DFT results

Compound, Space group, Case, Method, Remark, Highest-frequency Γ mode without LO–TO splitting [cm⁻¹]
Rb2PdH6, #225, -, PET-OMat-S+D3(BJ) (machine-learned potential), without LO-TO splitting, 1941
WO2, R3m, -, optB88-vdW, without LO-TO splitting, 710
alpha-tin monosulfide, -, -, MACE-MPA-0 (machine-learned potential), without LO-TO splitting, 281
Sc2HfTe4, #65, "+2% biaxial strain in (001), no Poisson relaxation", SevenNet-0 (machine-learned potential), without LO-TO splitting, 170
Sn2PtS3Se3, #8, at a pressure of 2 GPa, r2SCAN+rVV10, without LO-TO splitting, 335
Pt7Ni2, #162, "+2.4% biaxial strain in (11-20), no Poisson relaxation", PBEsol, without LO-TO splitting, 184
Sc6As2PSe3, #12, "+2.4% strain along the [100] axis, no transverse cell relaxation", PBEsol, without LO-TO splitting, 305
LiGaSe2, P-4m2, -, PBEsol, without LO-TO splitting, 379